DFT results

| compound | functional | remark | reaction enthalpy at 298 K [eV] |
|---|---|---|---|
| reaction Ru(CH3)Cp(CO)2(g) + 2 H2(g) → Ru(s) + 3 C2H4(g) + 2 CO(g) | ωB97M(2) with measured sublimation enthalpies | the same calculation in ωB97M-V missed its lab check | 1.82 |
| the reaction MoHCp(CO)3(g) + 5 HCOOH(g) → Mo(s) + 13 CO(g) + 8 H2(g) | CCSD(T) with measured sublimation enthalpies | - | 7.85 |